Calculated properties

Q: What does DFT (r2SCAN) give for PdPt$_{3}$Ni$_{4}$Sn$_{8}$ intermetallic (space group I4mm)?
A: The calculated band gap is 0.0 eV.

Q: What does DFT (r2SCAN) give for the magnesium zinc oxide Mg$_{2}$ZnO$_{3}$ (space group Cmc2$_{1}$)?
A: The calculated band gap is 3.2 eV.

Task: estimate the hybrid DFT (HSE06) result for an ordered CoNiGe$_{0.5}$Si$_{1.5}$(110) slab (space group Fmm2) (film 4.4 angstroms in thickness).
Answer: calculated band gap 0.0 eV

Q: What does DFT (r2SCAN) give for the (010) surface of silver indium selenide AgInSe$_{2}$ (space group Pna2$_{1}$) (film 17.1 angstroms in thickness)?
A: The calculated band gap is 1.0 eV.
When bulk AgInSe2 (chalcopyrite, I-42d) is measured, the band gap is 1.24 eV (direct).